{"compound": "α-cristobalite SiO2(101) with 4.9 single silanols per nm²", "system": "reaction W(CO)6 → W(CO)5* + CO (neutral ligand's displacement), 1.63 nm² cell", "method": "rev-vdW-DF2//r²SCAN+rVV10", "remark": "not checked against measurements", "E_a (relative to the adsorbed state) [eV]": 1.49, "transition-state energy relative to the separated reactants [eV]": 1.06, "activation energy of the reverse reaction starting from the adsorbed products [eV]": 0.65, "overall reaction barrier, maximum energy rise from any state to a subsequent state, including product desorption [eV]": 1.49}